Calculated properties

the reaction Ru(PhEt)(chd)* + O* → Ru(cyclo[C(CH2CH2)CHCHCHCHCH])(chd)* + OH* on Ru(10-15) precovered with 5.9 O per nm², 1.69 nm² cell, PhEt: ethylbenzene, chd: 1,3-cyclohexadiene by harmonic transition-state theory on rev-vdW-DF2 (remark: this method missed its lab check on clean surfaces' barriers; a bond is so stretched that an adsorbate may be little more than its pieces; the layer rearranges into a higher form than its reference, and a lower one may exist; the barrier may be far too high, as the path may not begin at the reactant's lowest pose; the search may have missed a lower arrangement of the layer; may be too fast, as any rise to the separated fragments isn't counted) -> lg(kf/s⁻¹) at 200 °C, site-normalised, unit coverages -10.9, lg(kf/s⁻¹) at 300 °C, site-normalised, unit coverages -6.8, lg(kf/s⁻¹) at 400 °C, site-normalised, unit coverages -4.0
gas-phase ion-pair formation e⁻ + Ti(NHtBu)(OMe)3 → Ti(OMe)3⁻ + NHtBu⁺ (rearranged) + e⁻ by B2GP-PLYP-D3(BJ)//ωB97X-D3(BJ) (remark: not checked against measurements) -> thermodynamic threshold energy at 0 K 8.38 eV
Mg at the Cu(001)/TiN(001) coincidence interface, solute in place of Cu, 1.3 Å away from the interface plane, areal density one solute per 0.83 nm², 13:9 cell matching, rotation angle 33.7°, TiN in-plane strains of 1.5% and 1.5% by DFT (r2SCAN) (remark: not checked against measurements; an idealized interface, with no sites tried inside the TiN) -> dopant or impurity segregation energy, bulk Cu substitutional site as zero (negative if trapped) -0.49 eV
protolytic elimination of HF from SiF3I + HI to form SiF2I2 in the gas phase by PBE0-D3(BJ)//ωB97X-D3(BJ) -> ΔrH(298 K) 65.0 kJ/mol